Computed values

r2SCAN ΔSCF on r2SCAN+rVV10 geometries predicts that a Ti atom (in F3Ti; bonded to 3 F, and to 2 O of the surface) of the adsorbed product of the step O-H* + TiF4 → O-TiF3* + HF on hydroxylated anatase TiO2 (001) facet with 4.7 singly coordinated OH groups per nm² (surface coverage 0.78 nm⁻²) (remark: its lab check passed, but had no case like this; the real surface's full reconstruction is left out; its calibration, in a metal, may not carry over; the product may have lower forms; less sure, as electrons probably drifted into a level that the hole pulls down; less sure for a transition metal in a compound) has a Ti 2p3/2 BE (vs. E_vac of the adsorbate-free surface, one-point calibration to experiment) of 464.12 eV.

RPBE ΔSCF on r2SCAN+rVV10 geometries gives a surface Ti atom (bonded to 8 Si, and to O and C of the adsorbate; 0.1 Å above the adsorbate-free surface's top heavy atom) beside reacted Co(CO)3(NO) (split into C3CoO3 (on Si and Ti), N (on Si and Ti) and O (on Si and Ti)) on clean (001)-oriented C54 TiSi2 surface (surface coverage 0.64 nm⁻²) (remark: its lab check passed, but had no case like this; the thin slab distorts; the surface is metastable, as it has a lower form; its calibration, in a metal, may not carry over; other products may be lower) a Ti 2p3/2 core-level binding energy relative to E_F (calibrated against one experimental peak) of 454.03 eV.